Computed values

C10H10ClCrNO3 [P-1] / r2SCAN+rVV10 / elastic tensor component C45 1.5 GPa / elastic tensor component C46 3.6 GPa / elastic tensor component C56 -1.5 GPa
La6Bi5Sb [C2/m] / r2SCAN+rVV10 / elastic tensor component C11 93.1 GPa / elastic tensor component C12 27.6 GPa / elastic tensor component C13 40.5 GPa / elastic tensor component C22 93.2 GPa / elastic tensor component C23 40.6 GPa / elastic tensor component C33 80.0 GPa
LaSnOS2 [P4/nmm] / r²SCAN / elastic tensor component C11 132 GPa / elastic tensor component C12 38.2 GPa / elastic tensor component C13 46.6 GPa / elastic tensor component C33 61.4 GPa / elastic tensor component C44 25.4 GPa / elastic tensor component C66 45.2 GPa
Ca3Sc2Ge3O12 [Ia-3d] / r²SCAN / elastic tensor component C11 237 GPa / elastic tensor component C12 77.4 GPa / elastic tensor component C44 65.3 GPa